| Crystal | System | Theory | Remark | Result |
|---|---|---|---|---|
| bare NiSi(010), in the setting Pnma, whose b is the shortest axis | C atom (bonded to 3 H and N; one of 8 alike) of intact adsorbed Hf(NMe2)4, coverage 0.44 per nm² | RPBE ΔSCF on r2SCAN+rVV10 geometries | not checked against measurements; the thin slab distorts; the surface is metastable, as it has a lower form; partly dissociated, with a bond stretched by over 18%; a charge-transfer final state, so the main line may lie higher | core-level C 1s binding-energy shift (relative to C bonded to 3 H and N in gaseous Hf(NMe2)4, a mean over 8 such atoms, after adding the adsorbate-free surface's work function) -0.26 eV |
| O vacancy with added 2 F near the interface of SiO2 on the polar faces of 4H-SiC | 0.7 Å into the a-SiO2 from interface 2, (000-1) C face of 4H-SiC in contact with SiO2 | HISS | one site in one model; its depth differs with its charge; the same calculation in HSE06 missed its lab check | Fermi level above the 4H-SiC VBM at which charge states 0 and -2 have equal formation energy 2.97 eV |